DFT results

compound, symmetry, case, functional, surface formation energy [J/m2]
V6C2N, P-31m, (11-22) surface, DFT-r2SCAN, 3.27
Ca₂Ga₂O₅, "Pbca, No. 61", (101)-oriented surface, DFT-r2SCAN, 1.29
chalcopyrite copper aluminum diselenide, -, (102)-oriented surface, DFT-r2SCAN, 0.53
Ag2B2TeS3, C2, (001) surface, DFT-r2SCAN, 0.19
KZnAs, P63/mmc, (11-24) surface, r²SCAN+rVV10, 0.59
In₄SbS₈, "Cm, No. 8", (100)-oriented surface, r²SCAN+rVV10, 0.26
X1-gadolinium oxyorthosilicate, -, (101̄)-oriented surface, DFT-r2SCAN, 0.87
alpha-tungsten monoboride, -, (112)-oriented surface, DFT-PBEsol, 2.71
Aurivillius-phase calcium bismuth niobate, -, (511)-oriented surface, r²SCAN+rVV10, 1.15
NbMo₄, "R3̄m, No. 166", (011̄5)-oriented surface, DFT-r2SCAN, 2.93
Ho₂FeAl₃, "R3̄m, No. 166", (011̄5)-oriented surface, r²SCAN+rVV10, 1.75
Cs₂Zn₃S₄, "Ibam, No. 72", (001)-oriented surface, DFT-r2SCAN, 0.28